First-principles data

When MoSrF6 (I4/m) (uniaxial strain ε = -2% along [110]) is calculated with r²SCAN (remark: doubtful: the cells may differ in a second way, such as a distortion that only some of them made, so their differences needn't come from the stated change), the longest Sr bond length in the first coordination shell is 2.433 Å.
We ran r²SCAN on CaSr2BaSe4 (Cmmm) (under biaxial strain of -0.75% in the (010) plane) and found that its longest Sr bond length in the first coordination shell is 3.154 Å and its out-of-plane strain normal to (010) is 0.251 %.
We ran r²SCAN on Sn4SrSe5 (Immm) (uniaxial strain ε = -1% along [010]) and found that its longest Sr bond length in the first coordination shell is 3.108 Å and its mean transverse strain ε_trans is 0.093 %.
When Zn2SrO3 (Immm) is calculated with GGA-PBEsol, the longest Sr bond length in the first coordination shell is 2.693 Å.
When Y2SrF8 (C2/m) (uniaxial strain ε = -1% along [001]) is calculated with r²SCAN, the longest Sr bond length in the first coordination shell is 2.835 Å and the mean transverse strain ε_trans is 0.212 %.
We ran r²SCAN on In2AlMgSr2 (Cm) (uniaxial strain ε = +2.25% along [010]) and found that its longest Sr bond length in the first coordination shell is 4.333 Å and its mean transverse strain ε_trans is -0.544 %.
When Sr2TaNO3 (Cmcm) (-1.2% biaxial strain in the (010) plane) is calculated with r²SCAN, the longest Sr bond length in the first coordination shell is 2.833 Å and the out-of-plane strain normal to (010) is 0.916 %.
When SrO3 (Aea2) (at 5 GPa) is calculated with r²SCAN, the longest Sr bond length in the first coordination shell is 3.290 Å and the volume change is -6.732 %.